PBEsol run on TaPb2ScO6 [P21/c, #14], at a pressure of 6 GPa finished: ΔH relative to Fm-3m = -26.29 meV/atom